Computed values

At the sX-LDA level, zinc-blende CdTe [F-43m] (+1.5% shear strain between [110] and [001]) shows a theoretical smallest valence-to-conduction band gap at the same k-point of 1.139 eV. Measurements on unstrained CdTe (zincblende, F-43m) find a band gap of 1.43 eV (298 K).
At the DFT-LDA level, tetragonal Li2InGaO4 [I-4] shows a theoretical smallest valence-to-conduction band gap at the same k-point of 2.316 eV.